DFT results

We ran DFT (r2SCAN) on MnSi2W4 in I4/mcm, #140 and found that its enthalpy of formation is -0.08 eV per atom.
When Gd2Ni2O5 in Pnma, #62 is calculated with r²SCAN+U, the enthalpy of formation is -2.54 eV per atom.
We ran DFT (r2SCAN) on RbNdTc2O6 in R3 and found that its enthalpy of formation is -2.18 eV per atom.
When Cu3P2V in R-3m, #166 is calculated with r²SCAN+rVV10, the enthalpy of formation is -0.19 eV per atom.
When BeGa2S4 in I-4 is calculated with r²SCANh, the enthalpy of formation is -0.97 eV per atom.
When As3Co2Ta in P6_3/mmc, #194 is calculated with r²SCAN+rVV10, the enthalpy of formation is -0.32 eV per atom.
We ran DFT (r2SCAN) on MoNbO2 in P2_1, #4 and found that its enthalpy of formation is -1.98 eV per atom.
We ran r²SCAN+rVV10 on HfInBiSe in Cm (no spin) and found that its enthalpy of formation is -0.68 eV per atom.
When FeO5ScZn2 in Pca2_1, #29 is calculated with r²SCAN+U, the enthalpy of formation is -2.31 eV per atom.
When As6Ca2Fe6Sr in C2/m, #12 is calculated with DFT (r2SCAN), the enthalpy of formation is -0.60 eV per atom.
We ran DFT (PBEsol) on CoNi in P-3m1, #164 and found that its enthalpy of formation is 0.00 eV per atom.
We ran DFT (r2SCAN) on AgBi3CaRhTi in P4/nmm, #129 and found that its enthalpy of formation is -0.36 eV per atom.